r2SCAN+rVV10 run on ZrS2 (C2/m) finished: net magnetic moment μ = 0.00 μB/atom
r2SCAN+rVV10 run on Nb2C (P-3m1), (01-13) slab finished: work function φ = 3.94 eV
r²SCAN run on La2Cu2Ti3O10 (Cmce), (100) slab finished: surface energy = 0.71 J m⁻²
revTPSS run on MoRe2C (P-3m1) finished: formation enthalpy = -0.02 eV per atom
r²SCAN run on RuOsB2 (P-6m2) finished: volumetric mass density = 12.75 g/cm³, energy above the lowest-energy combination of other phases = -1 meV atom⁻¹, E_coh = 7.01 eV per atom, total DOS at the Fermi energy = 0.23 per eV per atom
r2SCAN+rVV10 run on Cs3NaSe (Pm-3m) finished: calculated E_gap = 0.49 eV
r²SCAN run on Y12O12(CN2)4TeSe (P2/m) finished: volumetric mass density = 4.72 g/cm³, energy above the lowest-energy combination of other phases = 25 meV atom⁻¹, E_coh = 6.76 eV per atom
r²SCAN run on W4CoNi4Pt3 (Pmm2) finished: formation enthalpy = -0.12 eV per atom
PBEsol run on TeO2 (I41/a) finished: volumetric mass density = 5.91 g/cm³, energy above the lowest-energy combination of other phases = 34 meV atom⁻¹; vs experiment: TeO2 (tetragonal 422, P41212): density 5990 kg/m³, or 5.99 g/cm³
r²SCAN run on Zr3P (P42/n), (110) surface finished: work function φ = 3.09 eV
r2SCAN+rVV10 run on GdAg14Cd6InSn6Te14Se14 (P1) (remark: the magnetic order is undecided) finished: maximum local magnetic moment = 7.00 μ_B, saturation magnetization = 0.05 T, energy change from FM to the most stable non-FM ordering = 0.0 meV per magnetic atom
r²SCAN run on ScHf6Pt7Ge7 (Imm2), neutral point defect V(Hf) finished: vacancy-induced change in total magnetic moment = 0.00 μ_B